Computed values

1. trigonal MgCu8In3 in P3m1, No. 156, neutral Cu vacancy (site 1 of 4), 36-atom cell: N12 D(E) averaged from about 0.4 eV below to about 0.4 eV above E_F 0.287 states/eV per atom